Calculations on the splitting of adsorbed H2 into 2 adsorbed hydrogen atoms on the ruthenium (0001) surface bearing 1.9 acetylacetonate groups per square nanometer (1.59 nm² cell, acac: acetylacetonate) with optB88-vdW//rev-vdW-DF2 (remark: the same calculation in rev-vdW-DF2 missed its lab check on clean surfaces' barriers) yield an E_TS − E(separately adsorbed products) of 0.78 eV and a transition-state energy referenced to the vapor-phase reactant of -0.27 eV.